DFT-PBEsol predicts that the band of the O-H stretch of weakly hydrogen-bonded OH bonded to Si (the lower in wavenumber of 2 such; one mode per cell) at the reacting site after the step O-Hf(C5H5)(OH)2* + H2O → O-Hf(OH)3* + CpH (earlier: HfCp(NMe2)3 binds at O-H and loses NMe2 as HNMe2, then H2O replaces the grafted group's NMe2 with OH, releasing HNMe2 (twice)) on α-cristobalite SiO2(101) slab bearing 4.9 single silanols (≡Si-OH) per square nanometer of surface (simulation cell of 1.6 nm²) (remark: the product may have lower forms) has a mean length of the stretching bonds of 0.983 Å.